At the transition-state theory on rev-vdW-DF2 on r2SCAN+rVV10 geometries level, one CH4 molecule in a-SiO2 (remark: not checked against measurements; a learned potential made the glass; uncertain by an order of magnitude or more; a real film may be far more permeable) shows a log10 of the permeability in mol/(m s Pa) (dilute gas, 25 °C, median over 5 cells) of -43.5, a log10 of the permeability in mol/(m s Pa) (dilute gas, 200 °C, median over 5 cells) of -33.1, a log10 of the permeability in mol/(m s Pa) (dilute gas, 400 °C, median over 5 cells) of -27.7 and a log10 of the permeability in mol/(m s Pa) (dilute gas, 900 °C, median over 5 cells) of -22.1.
According to transition-state theory on r2SCAN+rVV10, one HF molecule in OSG (SiCOH) with two methyl groups per three Si atoms (modeled as Si27C18O45H54) (single-cell bottleneck, center-to-nearest-atom distance 1.93 Å in the pristine glass, closest gas–glass approach 2.10 Å between H and H) (remark: not checked against measurements; the glass is a bond-switching model; the gas only turns or shifts at the saddle; uncertain by an order of magnitude or more; a real film may be far more permeable) has a log10 of the permeability in mol/(m s Pa) (that cell's, dilute gas, 200 °C) of -11.3 and a log10 of the permeability in mol/(m s Pa) (that cell's, dilute gas, 400 °C) of -11.8.